Q: What does PET-OMat-S (machine-learned potential) give for Mo_Mn in SnPd6Mn2 in #2 (substitution level 1/8)?
A: The energy of substitution is 0.56 eV.

Q: What does HSEsol give for the GaZn2CaSi (100) surface in #119 (thickness t = 8.0 Å)?
A: The calculated bandgap energy is 0.00 eV.

Q: What does DFT (PBEsol) give for Au2Co3Ta2 in #166?
A: The elastic modulus C33 is 297.1 GPa, the elastic modulus C44 is 57.58 GPa, the VRH Poisson's ratio is 0.368, the longitudinal sound velocity vl (polycrystalline) is 4.309 km s⁻¹, the polycrystalline transverse sound velocity is 1.966 km s⁻¹ and the elastic Debye temperature θD is 270.3 K.

Q: What does DFT (PBEsol) give for Cd_Ga (site 3 of 3) in Ga5InP6 in #25 (substitution level 1/10)?
A: The energy of substitution is 1.45 eV.

Task: estimate the HSE06 hybrid DFT result for the ZnSc2N (110) surface in #63 (thickness t = 9.3 Å).
Answer: vacuum work function 2.70 eV

Q: What does rev-vdW-DF2 give for a sheet of WSSe in Pmma (1 layer) (remark: doubtful: it includes the strain energy of another functional's geometry)?
A: The E_form is -0.70 eV/atom.

Task: estimate the r2SCAN meta-GGA result for the (0001) surface of Sc4Pd2Ag in R-3m (7.4 Å film).
Answer: surface energy γ 1.05 J/m^2

Task: estimate the r2SCAN meta-GGA result for the Zn2LaBaSi2 (11-20) surface in #164 (thickness t = 8.5 Å).
Answer: surface energy γ 1.07 J/m^2